Formula  Symmetry  Case  Functional  Result
Mo$_5$Ta$_2$  R$\bar{3}$m  +2% biaxial strain in (10$\bar{1}$0), no Poisson relaxation  PET-OMat-S (machine-learned potential)  ΔE vs. the undeformed cell 20.65 meV/atom; ⟨σ$_∥$⟩ (tension positive) 9.628 GPa
SrH$_4$O$_2$Br$_2$  C2/m  -  SG4  direction-averaged hole mass m$_h$ (harmonic mean) 1.995 mₑ
Mo$_5$NbTi  Fmm2  +1% [010] uniaxial strain  GGA-PBEsol  calculated bandgap energy 0.00 eV
Bi$_2$Ca$_2$Sr$_2$Se  I4/mmm  under an applied pressure of 2 GPa  WC  volume 33.0 Å³ per atom